{"formula": "Ba3SrTa2O9", "sg": "P-3m1", "case": "neutral Ta vacancy, 30-atom cell", "xc": "LDA", "net spin magnetisation per cell [μ_B]": 5}
{"formula": "Sr2TiSnO6", "sg": "I4/m", "case": "neutral Sr vacancy, 30-atom cell, from the pure elements", "xc": "MACE-MPA-0 (machine-learned potential)", "E_f [eV]": 8.36}
{"formula": "Sn2SSe", "sg": "No. 26", "case": "2D slab, 1 ML", "xc": "PBE0@PBE", "calculated electronic band gap [eV]": 2.26}
{"formula": "half-Heusler TiPtGe", "sg": "F-43m", "xc": "GGA-PBE", "remark": "doubtful: it includes the strain energy of another functional's geometry", "formation enthalpy [eV/atom]": -0.86}
{"formula": "TaPbS2", "sg": "P63/mmc", "case": "(11-20) surface, 4.9 Å film", "xc": "r2SCAN+rVV10", "remark": "doubtful: it includes the strain energy of another functional's geometry", "surface formation energy [J m-2]": 1.27}
{"formula": "CuSn3O4", "sg": "No. 99", "case": "Al_Sn defect (site 3 of 3), doped with 8.33% aluminum", "xc": "rev-vdW-DF2", "electronic density of states near the Fermi level (within about 0.4 eV) [states/eV per atom]": 0.129}
{"formula": "GeSi5N8", "sg": "No. 166", "case": "neutral N_i defect, pure-element reservoirs, 28-atom supercell", "xc": "GGA-PBEsol", "E_f [eV]": 5.32}
{"formula": "Rb4PtPdC4", "sg": "No. 164", "case": "(11-20) slab, 10.7 Å thick", "xc": "GGA-PBEsol", "average nearest-neighbor distance [Å]": 2.076, "slab thickness between the outermost nuclei [Å]": 8.139, "shortest interatomic distance [Å]": 1.271}
{"formula": "TiTa2W3", "sg": "No. 10", "case": "(100) slab, 11.2 Å thick", "xc": "r²SCAN", "calculated electronic band gap [eV]": 0.00}
{"formula": "Ti3CN2", "sg": "No. 65", "case": "(010) slab, 12.7 Å thick", "xc": "r²SCAN", "calculated electronic band gap [eV]": 0.00}
{"formula": "Ti2NbN3", "sg": "No. 139", "case": "(001) slab, 19.2 Å thick", "xc": "r²SCAN", "average nearest-neighbor distance [Å]": 2.101, "slab thickness between the outermost nuclei [Å]": 17.37, "shortest interatomic distance [Å]": 2.045}
{"formula": "Ga5AlPN2As3", "sg": "No. 6", "xc": "GGA-PBE", "remark": "doubtful: it includes the strain energy of another functional's geometry", "mixing energy relative to Ga5AlP3As3 and Ga5AlN3As3 in the Pm structure [meV/atom]": 56.36}
{"formula": "Hf2CSn MAX phase", "sg": "No. 194", "case": "neutral V_C defect, calculated in a cell of 32 atoms", "xc": "r²SCAN", "mean radial shift ⟨Δr⟩ of the defect's first neighbours (negative if inward) [Å]": 0.059, "largest atomic shift in the host crystal [Å]": 0.060}
{"formula": "half-Heusler MgCuSn", "case": "(110) slab, 4.4 Å thick", "xc": "GGA-PBEsol", "remark": "doubtful", "electronic density of states near the Fermi level (within about 0.2 eV) [states/eV per atom]": 0.524}
{"formula": "InAlPAs", "sg": "R3m", "case": "Sn substituting for In, 1 in 7", "xc": "revTPSS", "remark": "doubtful: it includes the strain energy of another functional's geometry", "substitution energy [eV]": 1.04}
{"formula": "ThTc2Si2", "sg": "I4/mmm", "case": "under +1.6% of biaxial strain in the (001) plane (on the ordered crystal's own axes)", "xc": "AM05", "electronic density of states near the Fermi level (within about 0.4 eV) [states/eV per atom]": 0.862}